First-principles data

a-In-Zn-O (cation ratio In:Zn = 1:2), O atom (bonded to 2 In and 1 Zn at 1.95 to 2.13 Å), melt-quench model no. 1, without defects by LAK on r2SCAN geometries (remark: such values missed their lab check; a learned potential made the glass) => C_Q(¹⁷O) 3.64 MHz
a-In-Ga-O (cation ratio In:Ga = 3:1), O atom (bonded to 2 In and 1 Ga; 3.09 Å from the defect) at an O vacancy holding one H (charge -1; as H on metal; the missing O was bonded to 3 In and 1 Ga; nearest metals Ga at 1.6 Å, In at 2.3 Å, In at 2.6 Å, In at 3.0 Å and In at 3.6 Å) by HSE06 on r2SCAN geometries (remark: such values missed their lab check; a learned potential made the glass; it may ionize in a larger cell; metals trap two of the electrons, and in HSE06 such forms are almost never as stable as charge +1) => C_Q(¹⁷O) 5.27 MHz
amorphous InGaZnO4, O atom (bonded to 1 In, 1 Ga and 1 Zn; 3.85 Å from the defect) at an O vacancy holding two H (charge 0; as two H on metals; the missing O was bonded to 2 In and 1 Zn; nearest metals In at 2.0 Å, In at 2.4 Å, Zn at 3.2 Å, Ga at 3.3 Å and Ga at 3.6 Å) by r2SCAN (remark: such values missed their lab check; a learned potential made the glass) => C_Q(¹⁷O) 4.87 MHz, EFG tensor asymmetry 0.75
amorphous In-Ga-Zn oxide (In:Ga:Zn = 1:3:2), O atom (neighbours Ga at 1.80 Å (which has 4 O), Ga at 1.82 Å (3 O), In at 2.16 Å (6 O); 2.61 Å from the defect) at an O vacancy holding one H (charge +1; as H on metal; the missing O was bonded to 1 In and 2 Ga; nearest metals Ga at 1.9 Å, Ga at 1.9 Å, In at 2.7 Å, Zn at 3.4 Å and In at 3.5 Å) by LAK on r2SCAN geometries (remark: such values missed their lab check; a learned potential made the glass) => C_Q(¹⁷O) 4.50 MHz, EFG tensor asymmetry 0.54